Calculated properties

Compound; Symmetry; Functional; Electron effective mass [m0]
Sr2GeI6; R-3m; DFT (LDA); 0.34